Simulation summary

Within HSE06 hybrid DFT, Bi2O2S (I4/mmm) is found to have a calculated band gap of 1.51 eV.